Computed values

| Formula | System | Functional | Remark | log10 of the pseudo-first-order rate constant (s⁻¹) for reaction of a free site with the gas at 1 Torr and 100 °C | log10 of the pseudo-first-order rate constant (s⁻¹) for reaction of a free site with the gas at 1 Torr and 200 °C | log10 of the pseudo-first-order rate constant (s⁻¹) for reaction of a free site with the gas at 1 Torr and 300 °C | log10 of the pseudo-first-order rate constant (s⁻¹) for reaction of a free site with the gas at 1 Torr and 400 °C |
|---|---|---|---|---|---|---|---|
| bare siloxane-terminated α-quartz SiO2(0001) | reaction NH3 → NH2* + H* (dissociative adsorption), 1.44 nm² supercell | transition-state theory on HSE06-D3(BJ)//r2SCAN+rVV10 | r2SCAN+rVV10 missed its lab check on barriers; another bond may react more easily; may be largely strain; the saddle may be that of another motion | -26.9 | -20.8 | -16.8 | -13.9 |